First-principles data

compound	system	theory	remark	O K-edge onset energy relative to that of the same atom in the defect-free cell [eV]	ΔE_centroid (O K-edge XAS, relative to the same atom without the defect) [eV]
InGaZnO4 in a low-density amorphous state at 5.53 g/cm³	O atom (of a hydroxyl; neighbours Zn at 1.96 Å (which has 5 O), Zn at 2.11 Å (5 O), In at 2.26 Å (5 O); H at 0.974 Å; 0.97 Å from the defect) at interstitial H (charge +1; as a hydroxyl; nearest metals Zn at 2.3 Å, Zn at 2.4 Å, In at 2.5 Å, Ga at 2.7 Å and Ga at 3.4 Å)	LAK with a full core hole on r²SCAN geometries	such values missed their lab check; a learned potential made the glass	2.35	0.91